DFT results

## the aqueous cleavage of the Ge-Si bond of Ge(GeH3)2(OH)-SiH3 (a cluster model of SiGe) by HF, 3 further explicit waters, etchant at 1 mol/L, direct path with no adduct
LC-ωPBE-D3(BJ)/SMD//B3LYP-D4 results
remark: this method missed its lab check; ωB97M-V's barriers for Ge and SiGe are far above those from measured etch rates
Gibbs free energy of activation ΔG‡ at 25 °C for the greatest climb from the reactants or any previously reached minimum: 163.9 kJ/mol
log10 of the Eyring rate constant per bond (s⁻¹) at 25 °C and 1 M etchant: -15.9

## aqueous cleavage of the Si-H bond of Si(AsH2)(SiH3)(OH)-H (a cluster model of silicon with arsenic) by OH⁻, 3 additional explicit water molecules, 1 M etchant, associative mechanism
ωB97M-V/C-PCM//B3LYP-D4 results
remark: this method missed its lab check
Gibbs free energy of activation ΔG‡ at 25 °C for the greatest climb from the reactants or any previously reached minimum: 49.3 kJ/mol
log10 of the Eyring rate constant per bond (s⁻¹) at 25 °C and 1 M etchant: 4.2

## the aqueous cleavage of the Si-O bond of SiF3-OSi(OH)F2 (a cluster model of SiO2) by HF2⁻, 3 further explicit waters, etchant at 1 mol/L, an alternative to the lowest path found, associative path
ωB97M-V/C-PCM//B3LYP-D4 results
remark: this method missed its lab check; rough, as a constrained structure stands in for a saddle
Gibbs free energy of activation ΔG‡ at 25 °C for the greatest climb from the reactants or any previously reached minimum: 38.6 kJ/mol

## aqueous-phase Si–O bond scission in the SiO₂ model cluster SiF₃-OSiH₃ by H2O with the assistance of ethylenediamine (EDA), 3 additional explicit water molecules, 1 M etchant, associative mechanism
ωB97M-V/C-PCM//B3LYP-D4 results
remark: this method missed its lab check; another path, with a much lower barrier, may be taken instead
Gibbs free energy of activation ΔG‡ at 25 °C for the greatest climb from the reactants or any previously reached minimum: 43.9 kJ/mol
log10 of the Eyring rate constant per bond (s⁻¹) at 25 °C and 1 M etchant: 5.1

## Si(NHSiH₃)₃-NH₂ + H₃PO₄ reaction in water (Si–N bond breaking, silicon nitride cluster model), 3 additional explicit water molecules, 1 M etchant, associative mechanism
PBE0-D3(BJ)/SMD//B3LYP-D4 results
remark: this method missed its lab check; ωB97M-V's Si-N barriers are far below those from measured etch rates
Gibbs free energy of activation ΔG‡ at 25 °C for the greatest climb from the reactants or any previously reached minimum: 30.6 kJ/mol
log10 of the Eyring rate constant per bond (s⁻¹) at 25 °C and 1 M etchant: 7.4

## aqueous-phase In–O bond scission by HF + H₃O⁺ in the In₂O₃ model cluster In(OH)₂(H₂O)-OIn(OH)₂(H₂O), 3 more waters included explicitly, 1 mol dm⁻³ etchant with its components already associated, metal first takes up the new ligand
LC-ωPBE-D3(BJ)/SMD//B3LYP-D4 results
remark: this method missed its lab check; the metal has fewer neighbors than in many solids, so may react far more easily than its film; the metal may hold too few waters; ωB97M-V's barriers on metals are below measured ones; forms with a further bridge, which can be much lower, were left out
Gibbs free energy of activation ΔG‡ at 25 °C for the greatest climb from the reactants or any previously reached minimum: 62.1 kJ/mol
log10 of the Eyring rate constant per bond (s⁻¹) at 25 °C and 1 M preassociated etchant: 1.9

## aqueous Si-Sn scission with HF₂⁻ as the etching species (Si(OH)₃-SnH₃ cluster for SiGeSn), 3 additional explicit water molecules, 1 M etchant, associative mechanism
LC-ωPBE-D3(BJ)/SMD//B3LYP-D4 results
remark: this method missed its lab check
Gibbs free energy of activation ΔG‡ at 25 °C for the greatest climb from the reactants or any previously reached minimum: 48.9 kJ/mol
log10 of the Eyring rate constant per bond (s⁻¹) at 25 °C and 1 M etchant: 4.2

## HF₂⁻-induced splitting of the Si–Si linkage in Si(SiH₃)(OH)₂-SiH₃ (a molecular model of silicon) in water with NH₄⁺ present, microsolvated by 3 additional H2O, c(preassociated etchant) = 1 mol/L, associative path
PBE0-D3(BJ)/SMD//B3LYP-D4 results
remark: this method missed its lab check
Gibbs free energy of activation ΔG‡ at 25 °C for the greatest climb from the reactants or any previously reached minimum: 59.2 kJ/mol
log10 of the Eyring rate constant per bond (s⁻¹) at 25 °C and 1 M preassociated etchant: 2.4

## hydrolysis of the Si–N bond in the silicon nitride cluster model Si(OH)₃-NHSi(OH)₃ by water in aqueous solution, alternative associative route rather than the lowest found, in neat water with 3 additional explicit waters
ωB97M-V/SMD//B3LYP-D4 results
remark: this method missed its lab check; ωB97M-V's Si-N barriers are far below those from measured etch rates
Gibbs free energy of activation ΔG‡ at 25 °C for the greatest climb from the reactants or any previously reached minimum: 77.2 kJ/mol

## the aqueous cleavage of the Si-O bond of Si(CH2NH2)(OH)2-OSiH3 (a cluster model of a low-k film or a silane's monolayer) by OH⁻, 3 further explicit waters, etchant at 1 mol/L, an alternative to the lowest path found, associative path
ωB97M-V/C-PCM//B3LYP-D4 results
remark: this method missed its lab check
Gibbs free energy of activation ΔG‡ at 25 °C for the greatest climb from the reactants or any previously reached minimum: 74.5 kJ/mol

## Ge–H bond oxidation in GeH(GeH₃)(OH)-H (Ge cluster model) by aqueous HO₂⁻, concerted oxidation pathway, an alternative to the lowest one located, 3 additional explicit waters, etchant concentration 1 mol/L
ωB97M-V/SMD//B3LYP-D4 results
remark: this method missed its lab check; probably too high, as this functional overestimates saddles with a long O-O bond; ωB97M-V's barriers for Ge and SiGe are far above those from measured etch rates
Gibbs free energy of activation ΔG‡ at 25 °C for the greatest climb from the reactants or any previously reached minimum: 136.0 kJ/mol

## the aqueous cleavage of the Ge-F bond of [GeF5-F]²⁻ by acid hydrolysis with H3O⁺, 3 further explicit waters, etchant at 1 mol/L, an alternative to the lowest path found, dissociative path
ωB97M-V/SMD//B3LYP-D4 results
remark: this method missed its lab check; the vibrations don't confirm a saddle
Gibbs free energy of activation ΔG‡ at 25 °C for the greatest climb from the reactants or any previously reached minimum: 76.9 kJ/mol